Within HSE06, fluorine at the sulfur position in ordered AgBSe₀.₅S₁.₅ in C2, no. 5 (Wyckoff position 4c at (0.26, 0.22, 0.35)) is found to have a charge-state transition level (+/0) referenced to the VBM of 1.55 eV, a charge-state transition level (+/0) under the CBM of 1.20 eV, a charge-state transition level (0/-) referenced to the VBM of 2.54 eV and a charge-state transition level (0/-) under the CBM of 0.20 eV.
Oxygen at the nitrogen position in MgMoN₂ in P6₃/mmc, no. 194 was studied in HSE06 (remark: further charges may be stable), where its charge-state transition level (+/0) referenced to the VBM equals 0.94 eV and its charge-state transition level (+/0) under the CBM equals 0.30 eV.
S vacancy in Na2S2O3 in P21/c (site 4e at 0.29 0.1 0.48) was studied in HSE06 (remark: further charges may be stable), where its charge-state transition level (+/0) referenced to the VBM equals 0.87 eV, its charge-state transition level (+/0) under the CBM equals 4.81 eV, its charge-state transition level (0/2-) referenced to the VBM equals 4.47 eV and its charge-state transition level (0/2-) under the CBM equals 1.21 eV.
Within r2SCAN with HSE06 band edges, a vacancy on the strontium sublattice in SrSi₇N₁₀ in Pc, no. 7 is found to have a charge-state transition level (-/2-) referenced to the VBM of 1.72 eV and a charge-state transition level (-/2-) under the CBM of 3.60 eV.